Within rev-vdW-DF2, the reaction CH3C(CH)CHC(CH2)CH2* + O* → CH3C(C)CHC(CH2)CH2* + OH* on Ru(10-15) is found to have a transition-state C–H bond length for the bond being broken of 1.26 angstrom, a H-O bond length in the transition state (forming bond) of 1.35 angstrom, a magnitude of the TS imaginary frequency with the slab atoms held fixed of 1118 cm^-1, a Bader charge on the adsorbate in the transition state (net) of -1.55 e and a ZPE difference between transition state and initial state of -0.18 eV.